Computed values

Task: estimate the Meep, on r2SCAN with the gap of HSE06 result for Li3Ba2AgTe4 (space group Pmc21).
Answer: metalens zone efficiency at 532 nm 73 %

Q: What does hybrid DFT (HSE06) give for BeAl2Ta2O9 (space group R-3c) (temperature: 300)?
A: The c-axis κl at T = 300 K obtained by solving the BTE at the HSE06 level is 13.76 W m-1 K-1.